DFT results

chalcopyrite ZnSnP2 [No. 122], (116) face | r²SCAN | surface energy σ 0.9 J/m2
MgZn2Te3 [Cc], (010) surface | r²SCAN+rVV10 | surface energy σ 0.4 J/m2
Mg1 Mn1 O6 Ti2 [No. 146], (10-17) face | r²SCAN | surface energy σ 1.1 J/m2
Fe1 Mn2 O6 Ta1 [No. 146], (10-17) face | r²SCAN+U | surface energy σ 1.0 J/m2
Ni3 Zn1 [No. 139], (001) face | r²SCAN | surface energy σ 2.2 J/m2
Rb2KAlO3 [C2/m], (001) surface | r²SCAN | surface energy σ 0.5 J/m2
Hf2 Zn3 [No. 63], (131) face | r²SCAN | surface energy σ 1.7 J/m2
C3 O1 Ti4 [No. 166], (01-15) face | r²SCAN | surface energy σ 1.9 J/m2
Mn1 Rh4 Sn6 [No. 121], (021) face | r²SCAN | surface energy σ 1.1 J/m2
Co2 Fe1 Ga1 [No. 225], (110) face | r²SCAN | surface energy σ 2.2 J/m2
Cd1 Cu2 Ge1 Se2 Te2 [No. 5], (11-1) face | r²SCAN (remark: may be polar) | surface energy σ 0.4 J/m2
B4 Ca1 [No. 127], (001) face | r²SCAN | surface energy σ 2.3 J/m2
Co2 H6 Sr1 [No. 51], (111) face | r²SCAN | surface energy σ 0.7 J/m2
Li2BaGa2Ge2 [R-3m], (10-14) surface | r²SCAN | surface energy σ 0.6 J/m2
Co5 Mn1 [No. 189], (0001) face | r²SCAN | surface energy σ 2.0 J/m2
Ge2 La1 Pd1 Rh1 [No. 129], (001) face | r²SCAN | surface energy σ 1.4 J/m2
Fe5 Si3 Zr1 [No. 11], (21-2) face | r²SCAN | surface energy σ 2.0 J/m2
As3 In1 Rh4 [No. 44], (001) face | r²SCAN | surface energy σ 1.2 J/m2
Ge1 Mn5 [No. 2], (2-11) face | r²SCAN | surface energy σ 1.5 J/m2
VFeSb [P63/mmc], (10-12) surface | r²SCAN | surface energy σ 0.9 J/m2
Sr5Sb2O2 [Ima2], (310) surface | r²SCAN | surface energy σ 0.7 J/m2
Cs1 N2 [No. 71], (110) face | r²SCAN | surface energy σ 0.1 J/m2
Ga6 Hf3 V2 [No. 59], (102) face | r²SCAN | surface energy σ 1.8 J/m2
As2 Ca1 Ni4 [No. 136], (110) face, no spin | r²SCAN | surface energy σ 1.3 J/m2